* Ba2ZnO3 (C2/c): r²SCAN0 magnetization M 0.00 μB/atom
* holmium rhodium phosphide (HoRh₂P₂) (P4/nmm, tetragonal): r2SCAN (remark: 4f moments left out) magnetization M 0.00 μB/atom
* Rb2InGe4As7 (Cm): r2SCAN magnetization M 0.00 μB/atom
* lithium niobium oxide (LiNb₈O₁₀) (I4₁/amd, tetragonal): r2SCAN magnetization M 0.00 μB/atom
* lanthanum zinc germanide (La₂Zn₃Ge₆) (Cmcm, orthorhombic): r2SCAN magnetization M 0.00 μB/atom
* vanadium manganese cobalt silicide (VMnCo₄Si₂) (R3̄m, rhombohedral): r2SCAN magnetization M 1.00 μB/atom
* ErSiO (P3̄m1, trigonal): r²SCAN+rVV10 (remark: 4f moments left out) magnetization M 0.00 μB/atom
* SrCa2P2 (P-3m1): r2SCAN magnetization M 0.00 μB/atom
* KAg₃Al₂ intermetallic (Cmcm, orthorhombic): r2SCAN magnetization M 0.00 μB/atom
* CdPb2As2 (R-3m): r²SCAN+rVV10 magnetization M 0.00 μB/atom
* BaPdPtSb2 (I4/mmm): r2SCAN magnetization M 0.00 μB/atom
* MoRh₅ intermetallic (P6̄2m, hexagonal): r2SCAN magnetization M 0.00 μB/atom
* mercury zinc selenide (HgZn₂Se₃) (Imm2, orthorhombic): r²SCAN+rVV10 magnetization M 0.00 μB/atom
* D03 Fe3Ga (Fm-3m): r2SCAN magnetization M 1.92 μB/atom
* hafnium vanadium oxide (HfVO₄) (P2/c, monoclinic): r²SCAN+U magnetization M 0.00 μB/atom
* gallium aluminum nitride (Ga₂AlN₃) (Cmc2₁, orthorhombic): HSE06 magnetization M 0.00 μB/atom